formula & symmetry & functional & atomic volume [Å³ per atom] \\
\hline
ZnGaPO & P3 & r2SCAN+rVV10 & 15.6 \\
Cs5KAsI3 & C2/m & DFT (r2SCAN) & 52.6 \\
Cu2LaO4 & C2/c & hybrid DFT (HSE06) & 12.0 \\
Cd3Cr9S15Te & Pm & hybrid DFT (HSE06) & 19.6 \\